Calculated properties

According to transition-state theory on r2SCAN+rVV10, the reaction O-H* + MoO2Cl2 → O-MoO2Cl* + HCl at a full inhibitor layer of CF3COOH (bound by CF3COOH + OH* → C2O2F3* + H2O; 3.4 per nm²), less one molecule per cell, on a-SiO2 (4.1 OH/nm²) (1.45 nm² cell, gas at 10 Pa) (remark: not checked against measurements; one patch of a glass that a learned potential made; the slab has a lower form; with estimated vibrations) has a log10 of the site-normalized net reaction rate in s⁻¹ at 250 °C, with competing channels neglected of -3.3, a log10 of the site-normalized net reaction rate in s⁻¹ at 400 °C, with competing channels neglected of -2.8 and a log10 of the site-normalized net reaction rate in s⁻¹ at 550 °C, with competing channels neglected of -2.5.